Simulation summary

Pt2Sn3 (P63/mmc), Bi substituting for Sn (6-fold site), 16.7% Bi by r2SCAN (remark: doubtful) => density of states within about 0.4 eV of the Fermi energy 0.368 states/eV per atom
B2 AlIr (Pm-3m) by PBE (remark: doubtful) => density of states within about 0.4 eV of the Fermi energy 0.268 states/eV per atom
ordered PtSe₁.₂₅Te₀.₇₅ (P3m1) by PBE => density of states within about 0.4 eV of the Fermi energy 0.334 states/eV per atom
Al₆CoIr₅ (Cmmm) by r2SCAN => density of states within about 0.4 eV of the Fermi energy 0.191 states/eV per atom, spin polarisation near the Fermi level 36.11 %, maximum atom-resolved spin moment 1.160 Bohr magnetons
EuP₁₂Ru₄ (Im-3) by r2SCAN (remark: doubtful) => density of states within about 0.4 eV of the Fermi energy 0.294 states/eV per atom, spin polarisation near the Fermi level 29.45 %
BaSrSbVO6 (Pm) by PBEsol => density of states within about 0.4 eV of the Fermi energy 0.154 states/eV per atom, spin polarisation near the Fermi level 52.53 %, maximum atom-resolved spin moment 0.402 Bohr magnetons
SrAl2Si2 (P-3m1) by LAK => density of states within about 0.4 eV of the Fermi energy 0.066 states/eV per atom
Sc3HfZr2FeTe2 (Pm) by PBE (remark: doubtful) => density of states within about 0.4 eV of the Fermi energy 0.940 states/eV per atom, energy of mixing ΔE_mix (reference states: Sc₃Zr₃FeTe₂ and Sc₃Hf₃FeTe₂, both in space group Amm2) -10.05 meV per atom
PdSe2 (Pa-3) by PBE => density of states within about 0.4 eV of the Fermi energy 0.580 states/eV per atom
Ti4CN3 (P4/mmm), neutral N vacancy (site 2 of 2), 32-atom cell by LAK => density of states within about 0.4 eV of the Fermi energy 0.373 states/eV per atom
C11b AlCr₂ (I4/mmm) by PBEsol => density of states within about 0.4 eV of the Fermi energy 0.804 states/eV per atom
CoNiSi₆Ti (P3m1) by LDA => density of states within about 0.4 eV of the Fermi energy 0.265 states/eV per atom
C₄HfTa₃ (Pm-3m), neutral vacant carbon site (VC) (next to 2 Hf and 4 Ta), 32-atom supercell by r2SCAN => density of states within about 0.4 eV of the Fermi energy 0.294 states/eV per atom
PtSe₄Sn (P-3m1), neutral tin-on-selenium antisite defect (SnSe) (next to 3 Pt), 24-atom supercell by PBE+D3(BJ) (remark: doubtful: it relaxed to a cell whose proportions differ from the given one's by over 8%) => density of states within about 0.4 eV of the Fermi energy 0.332 states/eV per atom
HfSe₃TaTe (Pm), neutral tellurium-on-selenium antisite defect (TeSe) (site 4 of 6), 24-atom supercell by r2SCAN+D3(BJ) => density of states within about 0.4 eV of the Fermi energy 0.401 states/eV per atom
Cu₂MoRu₃ (P-6m2) by rSCAN => density of states within about 0.4 eV of the Fermi energy 1.048 states/eV per atom
ZrTi3Ge4Si4 (C222) by AM05 => density of states within about 0.4 eV of the Fermi energy 0.358 states/eV per atom
HfNbS₆Sn (P3m1), chlorine-for-sulfur substitution (ClS) (site 5 of 6), 1-in-24 replacement by LDA (remark: doubtful: the average over energy may be far from the value at the Fermi level itself, and can even change the other way) => density of states within about 0.4 eV of the Fermi energy 0.236 states/eV per atom
Ba₂NbO₆Zr (P4/mmm) by PBEsol => density of states within about 0.4 eV of the Fermi energy 0.196 states/eV per atom
Ta3Te5S, sheet by PBE => density of states within about 0.4 eV of the Fermi energy 0.555 states/eV per atom
ordered W₀.₃₇₅Mo₀.₆₂₅ (C2/m) by PBEsol => density of states within about 0.4 eV of the Fermi energy 0.583 states/eV per atom
MoO3 (Pm-3m), neutral Mo interstitial, 32-atom cell by AM05 => density of states within about 0.4 eV of the Fermi energy 0.384 states/eV per atom
PbGe (F-43m), neutral Ge vacancy, 32-atom cell by PBE => density of states within about 0.4 eV of the Fermi energy 0.355 states/eV per atom
delta′-Ti2N (I41/amd), C substituting for N, 10% C by LDA => density of states within about 0.4 eV of the Fermi energy 0.463 states/eV per atom
Td-tungsten(IV) telluride, arsenic-for-tellurium substitution (AsTe) (site 3 of 4), 1-in-16 replacement by r2SCAN+rVV10 => density of states within about 0.4 eV of the Fermi energy 0.258 states/eV per atom
ordered Zr₀.₅Ti₀.₅H (Pmmm), neutral zirconium-on-titanium antisite defect (ZrTi), 32-atom supercell by rev-vdW-DF2 => density of states within about 0.4 eV of the Fermi energy 0.596 states/eV per atom
Zr3CP (R3c) by optB88-vdW => density of states within about 0.4 eV of the Fermi energy 0.628 states/eV per atom
rock-salt LaAs (Fm-3m), Zr substituting for La, 1 in 27 by revPBE => density of states within about 0.4 eV of the Fermi energy 0.152 states/eV per atom
ThCr2Si2-type As₂BaRu₂ by PBE => density of states within about 0.4 eV of the Fermi energy 0.415 states/eV per atom
CsCl-type LiHg (Pm-3m), neutral Li-on-Hg antisite, 32-atom cell by PBEsol => density of states within about 0.4 eV of the Fermi energy 0.321 states/eV per atom
In₃MgPt₂ (R3m) by r2SCAN => density of states within about 0.4 eV of the Fermi energy 0.358 states/eV per atom
NbSiC2 (P63mc), Ta substituting for Nb, 1 in 8 by PBE => density of states within about 0.4 eV of the Fermi energy 0.373 states/eV per atom